Computed values

monoclinic CoCu$_3$Al$_5$ (P2/m), pressure: 6 GPa; DFT-PBEsol (remark: doubtful); maximum atom-resolved spin moment 0.066 Bohr magnetons